DFT results

SevenNet-0 (machine-learned potential) run on (0 0 1)-oriented Ba₂Au surface (space group Fd-3m), slab thickness = 9.9 Å finished: E_surf = 0.2 J/m2
DFT-PBEsol run on ScAu₅ (space group P-62m) finished: lowest Γ-point phonon frequency excluding acoustic modes (imaginary reported as negative) = 55.23 cm^-1